Simulation summary

rev-vdW-DF2 gives MoWTe4 (space group No. 187) a conduction-band effective mass of 0.46 m_0.
r2SCAN meta-GGA predicts that ScInGa2S6 (space group P-3m1) has a conduction-band effective mass of 0.13 m_0.
DFT (PBEsol) gives TiSnPb2O6 (space group No. 225) a conduction-band effective mass of 0.28 m_0.
DFT (PBE) predicts that HfGeSi2O8 (space group No. 156) has a conduction-band effective mass of 0.64 m_0.